Calculated properties

ordered Sn0.5Ge0.5Se0.5Te0.5 (11-20) surface (R3m, no. 160), 8.3-Å-thick slab by PBEsol => average distance from each atom to its closest neighbor 2.679 angstrom, distance between the top and bottom atomic planes of the slab 6.446 angstrom, shortest interatomic distance 2.585 angstrom